DFT results

Q: What does LDA give for LaYBi(100) in P4/nmm, no. 129 (11.5 Å film) (remark: doubtful: it includes the strain energy of another functional's geometry)?
A: The specific surface energy is 1.11 J m⁻².